First-principles data

a Ge vacancy near the SiO2/relaxed Si0.25Ge0.75(001) interface (in the Si0.25Ge0.75, 3.3 Å away from interface 2, site bonded to 3 germanium and 1 silicon atoms) was studied in HISS (remark: one site in one model; one charge is only metastable; a nearby site is lower; a lower state of another sort isn't counted; the same calculation in HSE06 missed its lab check), where its thermodynamic charge transition level ε(-2/-3) referenced to the Si0.25Ge0.75 valence band maximum equals 1.41 eV.